Formula; Symmetry; Case; Method; Remark; Surface energy [J/m2]
Cu2BeSiTe4; Pc; (110) surface; DFT (r2SCAN); -; 0.3
(2 1 0) CuBeAlO₄ surface; Pnma, #62; -; r2SCAN+U; -; 1.7
(1 1 1) Heusler Rh₂MnPb surface; -; -; DFT (r2SCAN); -; 1.5
Bi3OTe3; P63/m; (21-31) surface; r2SCAN+rVV10; -; 0.4
Ti2V2C3; C2/m; (001) surface; DFT (r2SCAN); -; 2.5
Ba2CaTeO6; Fm-3m; (210) surface; DFT (r2SCAN); -; 1.3
(0 1 0) La₂Ni₃ surface; Cmcm, #63; -; DFT (r2SCAN); -; 0.6
(101̄4) Sr₂HgO₃ surface; R3̄m, #166; -; r2SCAN+rVV10; -; 0.6
(1 1 1) TiFeCoAl surface; F4̄3m, #216; spin-restricted; DFT (r2SCAN); may be polar; 3.4
(1 0 1) HgCd₂Te₃ surface; Cc, #9; -; r2SCAN+rVV10; -; 0.3
(0 0 1) Na₃SbO surface; C2/m, #12; -; r2SCAN+rVV10; -; 0.3
Zn(NO3)2; Pa-3; (110) surface; DFT (r2SCAN); -; 0.3
(0 1 0) yttrium sesquisulfide surface; Fddd, #70; -; DFT (r2SCAN); -; 0.6
LaAl3O6; C2/c; (10-1) surface; DFT (r2SCAN); -; 0.8
(011̄5) CaMgSn₂N₄ surface; R3̄m, #166; -; r2SCAN+rVV10; -; 1.5
FeSn4; P4/mmm; (001) surface; DFT (r2SCAN); -; 0.7
(1 0 0) BaSrPdTiO₆ surface; F4̄3m, #216; -; r2SCAN+rVV10; may be polar; 1.5
LaPt2Au3; Imm2; (100) surface; DFT-LDA; -; 1.6
(2 0 3̄) Ho₃Pt₂ surface; C2/m, #12; -; DFT (r2SCAN); -; 1.0
(1 3 1) Tl₂WO₆ surface; Pbcn, #60; -; DFT (r2SCAN); perhaps lowered by a distortion; 0.7
(0 0 1) alpha-vanadia surface; Pmmn, #59; -; r2SCAN+rVV10; -; 0.3
(1 0 2) LiCu₂AsS₄ surface; I4̄, #82; -; DFT (r2SCAN); may be polar; 0.4
(1 0 3) BaNi₂Ge₂ surface; I4/mmm, #139; spin-restricted; r2SCAN+rVV10; -; 0.9
(101̄7) Ba₂PI surface; R3̄m, #166; -; r2SCAN+rVV10; -; 0.5
(3 1 0) B₅AsP₄ surface; C222₁, #20; -; r2SCAN+rVV10; -; 2.4
Ti2TaN3; P63/mmc; (20-21) surface; DFT (r2SCAN); -; 2.3
(1 0 0) PaGe surface; Fm3̄m, #225; -; DFT (r2SCAN); -; 1.2
(1 2 1) YZn₂ surface; Imma, #74; -; DFT (r2SCAN); -; 1.2
(1 1 0) Cu₂SiO₃ surface; P4̄2m, #111; -; DFT (r2SCAN); may be polar; 0.9
Na3Ge5TaO14; P321; (10-11) surface, another cut; DFT (r2SCAN); may be polar; 1.2
(101̄3) LaTiTaO₆ surface; P3̄1m, #162; -; DFT (r2SCAN); -; 0.9
Cu6Al19S32; Cm; (001) surface; DFT (r2SCAN); -; 0.3